First-principles data

1. amorphous silicon oxycarbide with 9% C and no H (modelled as Si42C10O64), reaction Si-O + HBr → Si-Br + H-O of one molecule with one Si-O bond, at one 1.65 Å bond picked for a low transition state, with the attacked Si bonded to 3 O and 1 C, and the leaving O to 2 Si at an angle of 92° to the bond: r2SCAN+rVV10 (remark: this method missed its lab check on reaction energies; the glass is a bond-switching model) Gibbs energy of reaction ΔrG (25 °C, all partial pressures 1 bar) 0.29 eV, Gibbs energy of reaction ΔrG (400 °C, all partial pressures 1 bar) 0.85 eV, Gibbs energy of reaction ΔrG (900 °C, all partial pressures 1 bar) 1.55 eV
2. borophosphosilicate glass (BPSG) with 3 B and 2 P atoms per 14 Si atoms (Si28B6P4O75 cell), reaction P-O + CH3OH → P-OCH3 + H-O of one molecule with one P-O bond, attack on P in one PO4 unit, breaking a representative 1.57 Å bond to the O that bridges 1 P and 1 Si at 123°: r2SCAN+rVV10 (remark: this method missed its lab check on reaction energies; the glass is a bond-switching model) Gibbs energy of reaction ΔrG (25 °C, all partial pressures 1 bar) 0.56 eV, Gibbs energy of reaction ΔrG (400 °C, all partial pressures 1 bar) 1.26 eV, Gibbs energy of reaction ΔrG (900 °C, all partial pressures 1 bar) 2.14 eV
3. amorphous Y2Si2O7, reaction Si-O + HF → Si-F + H-O of one molecule with one Si-O bond, at one 1.65 Å bond picked for a low product, with the attacked Si bonded to 4 O, and the leaving O to 1 Si and 2 Y at angles of 92° and 122° to the bond: r2SCAN+rVV10 (remark: this method missed its lab check on reaction energies; a learned potential made the glass; other bonds change too; the search is unsure in glasses with a metal; the molecule falls apart with no barrier) Gibbs energy of reaction ΔrG (25 °C, all partial pressures 1 bar) -0.96 eV, Gibbs energy of reaction ΔrG (400 °C, all partial pressures 1 bar) -0.38 eV, Gibbs energy of reaction ΔrG (900 °C, all partial pressures 1 bar) 0.37 eV
4. non-crystalline Zr2Al2O7, reaction Al-O + HCl → Al-Cl + H-O of one molecule with one Al-O bond, one scissile bond (1.74 Å, chosen for a low TS), attacked Al center bound to 4 O, leaving-group O to 2 Al and 1 Zr at 115° and 129° to the scissile bond: r2SCAN+rVV10 (remark: this method missed its lab check on reaction energies; a learned potential made the glass; other bonds change too; the search is unsure in glasses with a metal; the molecule splits at another bond first; the attacked bond doesn't fully break) Gibbs energy of reaction ΔrG (25 °C, all partial pressures 1 bar) 0.58 eV, Gibbs energy of reaction ΔrG (400 °C, all partial pressures 1 bar) 1.20 eV, Gibbs energy of reaction ΔrG (900 °C, all partial pressures 1 bar) 2.01 eV
5. sp²-bonded a-BN, reaction B-N + HBr → B-Br + H-N of one molecule with one B-N bond, bond selected as typical, B–N distance 1.46 Å, first shell of 3 N for the attacked B and 3 B for the leaving N, B–N–B angles involving the bond 121°, 129°: r2SCAN+rVV10 (remark: this method missed its lab check on reaction energies; the glass is a bond-switching model; the molecule splits at another bond first; the attacked bond doesn't fully break) Gibbs energy of reaction ΔrG (25 °C, all partial pressures 1 bar) 0.90 eV, Gibbs energy of reaction ΔrG (400 °C, all partial pressures 1 bar) 1.50 eV, Gibbs energy of reaction ΔrG (900 °C, all partial pressures 1 bar) 2.28 eV
6. non-crystalline Hf2Si2O5N2, reaction Hf-N + HCl → Hf-Cl + H-N of one molecule with one Hf-N bond, at one 2.17 Å bond picked as typical, with the attacked Hf bonded to 3 N and 5 O, and the leaving N to 1 Si and 3 Hf at angles of 90°, 109° and 125° to the bond: r2SCAN+rVV10 (remark: this method missed its lab check on reaction energies; a learned potential made the glass; other bonds change too; the search is unsure in glasses with a metal; the molecule falls apart with no barrier; the attacked bond doesn't fully break) Gibbs energy of reaction ΔrG (25 °C, all partial pressures 1 bar) 2.11 eV, Gibbs energy of reaction ΔrG (400 °C, all partial pressures 1 bar) 2.73 eV, Gibbs energy of reaction ΔrG (900 °C, all partial pressures 1 bar) 3.55 eV
7. non-crystalline HfSiO4, reaction Si-O + NH3 → Si-NH2 + H-O of one molecule with one Si-O bond, one 1.59 Å bond screened for low product energy, nearest neighbours 4 O for the attacked Si and 1 Si plus 1 Hf for the leaving O, whose bond angle is 103°: r2SCAN+rVV10 (remark: this method missed its lab check on reaction energies; a learned potential made the glass; other bonds change too; the search is unsure in glasses with a metal) Gibbs energy of reaction ΔrG (25 °C, all partial pressures 1 bar) -0.07 eV, Gibbs energy of reaction ΔrG (400 °C, all partial pressures 1 bar) 0.58 eV, Gibbs energy of reaction ΔrG (900 °C, all partial pressures 1 bar) 1.38 eV